Simulation summary

With scalar-relativistic LDA, we obtain for an isolated pair of neutral Ga and Sr atoms (lowest electronic state found, head-on collision, by centre-of-mass energy) (remark: not checked against measurements) a distance of closest approach (at 1 eV) of 2.202 Å, a distance of closest approach (at 3 eV) of 1.998 Å, a distance of closest approach (at 10 eV) of 1.684 Å, a distance of closest approach (at 30 eV) of 1.382 Å, a distance of closest approach (at 100 eV) of 1.075 Å and a distance of closest approach (at 300 eV) of 0.825 Å.
Calculations on a C atom (bonded to 3 C) of gaseous 1-ethylcyclopentadiene (EtCpH) (molecule in vacuo) with RPBE ΔSCF on r2SCAN+rVV10 geometries yield a core-level C 1s binding energy (from the vacuum level, calibrated to one measured line) of 289.85 eV and a core-level C 1s binding-energy shift (relative to C bonded to 4 H in gaseous CH4) of -0.99 eV.
With ωB97X-D3(BJ), we obtain for gaseous MoO2Cl(NH2) (name: amidochlorodioxomolybdenum) a Hirshfeld charge on the Mo atom of 0.91 e, a Hirshfeld charge on each O atom of -0.34 e, a Hirshfeld charge on the Cl atom of -0.20 e and a Hirshfeld charge on the amido ligand of -0.04 e.
Calculations on the gas-phase reaction CoBr2 → CoBr + Br with PBE0-D3(BJ) yield a Co-Br distance to the leaving ligand in the reactant of 2.216 Å, a total Wiberg-Mayer bond order to the leaving ligand of 0.74, a relaxed force constant of the bond that breaks of 219 N/m, a Bader charge on the leaving ligand in the reactant of -0.51 e and an electronic dissociation energy to unrelaxed fragments of 377 kJ/mol.
Calculations on Hf on Mo's site beside a vacancy of S in free-standing monolayer 2H-MoS2 with rev-vdW-DF2 (remark: a lower bound, as the guest's own compounds aren't counted; not checked against measurements) yield a formation energy when neutral (Mo-rich, with Hf from hcp Hf) of 1.16 eV and a formation energy when neutral (S-rich, with Hf from hcp Hf) of -0.17 eV.
With ωB97M-V//ωB97X-D3(BJ), we obtain for the protonolysis reaction TaBr5(g) + HCl(g) → TaBr4Cl(g) + HBr(g) (remark: this method missed its lab check on activation energies) an activation enthalpy at 298 K (from separated reactants, singlet path) of 16.6 kJ/mol.
Calculations on interstitial cobalt within the layer of free-standing single-layer 2H-MoSe2 with rev-vdW-DF2 (remark: the same atoms are lower as another defect; not checked against measurements) yield a formation energy when neutral (from hcp Co) of 3.01 eV.
Calculations on the reaction MoOF4 → MoOF3* + F* at a full inhibitor layer of aniline (bound by aniline → C6H6N* + ½ H2; 2.6 per nm²) on Mo (110), bare (1.54 nm² supercell) with optB88-vdW//r2SCAN+rVV10 (remark: not checked against measurements; its electronic state is in doubt; the adsorbed precursor is ionized, so this holds only at about one per cell; the inhibitors move aside, over an unknown barrier; the top may be a constrained point on the way into the layer) yield an activation barrier (from the adsorbed state) of 1.20 eV.
With HSE06 on r2SCAN geometries, we obtain for an O atom (bonded to 4 Zn; 3.15 Å from the defect) at an O vacancy (charge +2; the missing O was bonded to 1 In and 3 Zn; nearest metals In at 2.3 Å, Zn at 2.4 Å, Zn at 2.5 Å, Zn at 2.7 Å and Zn at 3.3 Å) in In-Zn-O in the amorphous phase (In:Zn at. ratio 1:2) (remark: such values missed their lab check; a learned potential made the glass) a quadrupole coupling C_Q of ¹⁷O of -2.46 MHz.
With LAK on r2SCAN geometries, we obtain for an O atom (bonded to 4 Ga at 1.89 to 2.24 Å) in amorphous Ga2O3 (defect-free, quenched sample 4) (remark: such values missed their lab check; a learned potential made the glass) a quadrupole coupling C_Q of ¹⁷O of 2.55 MHz.
Calculations on an isolated pair of neutral B and F atoms (lowest electronic state found, spin-unrestricted) with scalar-relativistic r2SCAN yield a net number of unpaired spins (0.05 Å apart) of 2, a net number of unpaired spins (0.07 Å apart) of 0.00, a net number of unpaired spins (0.1 Å apart) of 0.00, a net number of unpaired spins (0.125 Å apart) of 0.00, a net number of unpaired spins (0.15 Å apart) of 0.00 and a net number of unpaired spins (0.2 Å apart) of 0.00.
Calculations on an O atom (bonded to 3 In and 1 Zn at 2.05 to 2.35 Å) in In-Zn-O in the amorphous phase (In:Zn at. ratio 5:1) (defect-free, melt-quenched sample 1) with LAK on r2SCAN geometries (remark: such values missed their lab check; a learned potential made the glass; the sign means little, as η is near 1) yield a quadrupole coupling C_Q of ¹⁷O of 3.28 MHz.
With r2SCAN+rVV10, we obtain for a surface Co atom (bonded to 7 Si, and to C of the adsorbate; 0.3 Å below the adsorbate-free surface's top heavy atom) beside reacted Mo(CO)6 (split into C5MoO5 (on Co and Si) and CO (on Co)) on uncovered (111) face of CoSi2 with a terminal silicon–cobalt–silicon trilayer (surface coverage 0.91 nm⁻²) (remark: other products may be lower) a shortest bond length Co-Si of 2.31 Å, a longest bond length Co-Si of 2.58 Å and a bond length Co-C (to the adsorbate) of 1.73 Å.
With B2GP-PLYP-D3(BJ)//ωB97X-D3(BJ), we obtain for the gas-phase dissociative ionization e⁻ + AlMe2(SMe) → AlMe2⁺ + SMe + 2 e⁻ (remark: not checked against measurements) a thermochemical threshold energy at 0 K of 10.00 eV.
With HSE06 ΔSCF, we obtain for a Ga atom (bonded to 4 O at 1.82 to 1.92 Å; 7.0 Å into the amorphous InGaZn4O7 from the interface) in a stack of amorphous HfO2 on amorphous InGaZn4O7 (remark: atoms' shifts narrowly missed their lab check; one small model of the interface) a core-level Ga 2p binding-energy shift (relative to the mean line inside the amorphous InGaZn4O7) of -0.05 eV.
With transition-state theory on optB88-vdW//r2SCAN+rVV10, we obtain for the reaction RuO4 → RuO3* + O* at a full inhibitor layer of thiophene (bound by thiophene → C4H4S*; 2.5 per nm²) on Ru (0001), bare (1.57 nm² periodic slab, gas held at 10 Pa) (remark: not checked against measurements; an unconfirmed saddle; other bonds change too; with estimated vibrations) a log10 of the reverse rate constant in s⁻¹ (250 °C) of 5.1.
With r²SCAN, we obtain for an In atom (neighbours O at 2.10, 2.14, 2.19, 2.21 and 2.25 Å; nearest metal In at 3.23 Å; 4.96 Å from the defect) at an O vacancy (charge +1; the missing O was bonded to 1 In, 1 Ga and 2 Zn; nearest metals Ga at 1.9 Å, Zn at 2.2 Å, Zn at 2.3 Å, In at 2.5 Å and Zn at 3.3 Å) in amorphous InGaZnO4 (remark: not checked against measurements; a learned potential made the glass; it may ionize in a larger cell; this method's Ga and In couplings were 30 to 70% too small in two measured radicals; the isotropic part lacks core polarization; this form is never the stable one in HSE06) an isotropic ¹¹⁵In hyperfine coupling of 261 MHz, a principal ¹¹⁵In hyperfine value (smallest in size) of 258 MHz, a principal ¹¹⁵In hyperfine value (middle in size) of 259 MHz and a principal ¹¹⁵In hyperfine value (largest in size) of 267 MHz.
With ωB97M-V//ωB97X-D3(BJ), we obtain for the gas-phase dissociative electron attachment e⁻ + Si(SiMe3)Cl3 → SiCl3⁻ + SiMe3 (remark: not checked against measurements) a thermochemical threshold energy at 0 K of 0.64 eV.
With DD-PBE0, we obtain for a-In-Ga-O (In:Ga = 3:1) containing an O_i defect (at the position where it settles into a peroxide moiety at charge 0, one O bridging In atoms at 2.23 and 2.24 Å, the other bridging In atoms at 2.07 and 2.17 Å) (remark: a learned potential made the glass; not checked against measurements, and a related check on crystals missed; a single hole may be bound too weakly; one site in one model) a transition level below conduction band (0/-1) of 0.40 eV, a transition level below conduction band (-1/-2) of 1.59 eV, a transition level above valence band (0/-1) of 2.61 eV and a transition level above valence band (-1/-2) of 1.43 eV.
Calculations on gaseous TeO2 (name: tellurium dioxide) with ωB97X-D3(BJ) yield a harmonic wavenumber (mode 1 of 3 in ascending order) of 306 cm-1, a harmonic wavenumber (mode 2 of 3 in ascending order) of 937 cm-1 and a harmonic wavenumber (mode 3 of 3 in ascending order) of 947 cm-1.
With HSE06, we obtain for a Hf atom (bonded to 4 O at 2.03 to 2.25 Å and 1 N at 2.21 Å; 1.1 Å into the amorphous HfO2 from the interface at the N face (000-1) of GaN) in a stack of HfO2/GaN(0001) stack (remark: one small model of the interface) an intrinsic-atomic-orbital (IAO) charge of Hf (ground state) of 1.60 e.
With a collision-limit estimate on CCSD(T)//PBE0-D3(BJ), we obtain for the gas-phase reaction GeH3(NH2) → GeH2(NH2) + H (remark: not checked against measurements) a log10 of an upper bound on the high-pressure rate constant in s⁻¹ (200 °C) of -21.4, a log10 of an upper bound on the high-pressure rate constant in s⁻¹ (300 °C) of -14.7 and a log10 of an upper bound on the high-pressure rate constant in s⁻¹ (400 °C) of -10.1.
Calculations on P replacing Ge (P_Ge) in rutile germanium dioxide (space group P4_2/mnm) (charge state +1, free-carrier scattering neglected, defect concentration 1 × 10²⁰ cm⁻³) with r2SCAN + T-matrix and Boltzmann transport (remark: this method missed its lab check on dopants that give free carriers; the defect's scattering is probably a little low) yield a mean phonon-defect scattering rate (1.5 THz) of 0.17 ns⁻¹, a mean phonon-defect scattering rate (2 THz) of 0.55 ns⁻¹, a mean phonon-defect scattering rate (3 THz) of 3.1 ns⁻¹, a mean phonon-defect scattering rate (4 THz) of 13 ns⁻¹, a mean phonon-defect scattering rate (6 THz) of 58 ns⁻¹ and a mean phonon-defect scattering rate (8 THz) of 81 ns⁻¹.
Calculations on Ru_i in amorphous Ga2O3 (charge state q = +1, electron chemical potential at midgap, average over the cells' most stable sites) with HSE06 on r2SCAN geometries (remark: not checked against measurements; a learned potential made the glass; an electronic state is unsure) yield a solution energy (against a free Ru atom) of -4.46 eV.
With r2SCAN+rVV10, we obtain for H2S adsorbed on α-cristobalite SiO2(101) with 4.9 single silanols per nm² (coverage 0.61 per nm², intact) a net Bader charge on the adsorbate of 0.04 e and a vacuum level shift on adsorption of 0.04 eV.
Calculations on the reaction Mo(CO)6 → MoC6O6(NH2)* (in which the surface's Si-N bond parts, with what it took from the surface in brackets) at a full inhibitor layer of CF3COOH (bound by CF3COOH + NH2* → C2O2F3* + NH3; 3.4 per nm²) on amorphous Si3N4 with 4.3 NH2 and 4.3 NH per nm² (1.16 nm² cell, gas at 10 Pa) with transition-state theory on ωB97M-V//r2SCAN+rVV10 (remark: not checked against measurements; its edge-sharing tetrahedra may be unusually reactive; one patch of a glass that a learned potential made; the slab has a lower form; with estimated vibrations) yield a log10 of the net rate per site in s⁻¹, ignoring competing reactions (150 °C) of -22.1, a log10 of the net rate per site in s⁻¹, ignoring competing reactions (250 °C) of -17.9 and a log10 of the net rate per site in s⁻¹, ignoring competing reactions (350 °C) of -15.1.
With rev-vdW-DF2, we obtain for CHCC(a) → CCC(a) + H(a) on NiSi(111)-Ni/Si a C-H distance in the transition state (breaking bond) of 1.97 Å, a magnitude of the transition state's imaginary frequency (rigid slab) of 679 cm-1, a net Bader charge on the adsorbate in the transition state of -3.08 e and a zero-point correction to the forward barrier of -0.16 eV.
With ωB97M-V//ωB97X-D3(BJ), we obtain for gaseous VI4⁺ (singlet, cation of: vanadium tetraiodide) an electronic energy of the triplet relative to the singlet of 0.36 eV.
With r2SCAN+rVV10 + harmonic transition-state theory on rescaled r2SCAN geometries and vibrations, we obtain for interstitial N (N_i) diffusion in Ir (iridium) (space group Fm-3m) (NH3/H2 atmosphere at 1 bar per gas, treated as a dilute solid solution with no compound precipitation) (remark: the same calculation in r2SCAN missed its lab check on diffusivities) a log10 of the permeability in atoms/(m s) (100 °C) of -55.2, a log10 of the permeability in atoms/(m s) (400 °C) of -19.9 and a log10 of the permeability in atoms/(m s) (800 °C) of -3.4.
With ωB97M(2)//PBE0-D3(BJ), we obtain for the gas-phase reaction SnEt4 + NH3 → SnEt3(NH2) + C2H6 (remark: not checked against measurements) a reaction enthalpy at 298 K of -24.5 kJ/mol.
With harmonic transition-state theory on r2SCAN+rVV10//rev-vdW-DF2, we obtain for the reaction CH3NCH2* → CH3NCH* + H* on Al-terminated Al3Ti(110) (remark: the same calculation in rev-vdW-DF2 missed its lab check on barriers) a log10 of the forward rate constant in s⁻¹ (200 °C) of 8.8, a log10 of the forward rate constant in s⁻¹ (300 °C) of 9.6, a log10 of the forward rate constant in s⁻¹ (400 °C) of 10.2, a log10 of the backward rate constant in s⁻¹ (300 °C, per site at unit coverages) of 10.0 and a log10 of the reaction probability per collision from the gas (300 °C) of 0.0.
With B2GP-PLYP-D3(BJ)//ωB97X-D3(BJ), we obtain for I⁻ formation from gaseous SiHFBrI by electron-induced ion-pair dissociation, leaving SiHFBr⁺ (remark: not checked against measurements) a thermochemical threshold energy at 0 K of 8.15 eV.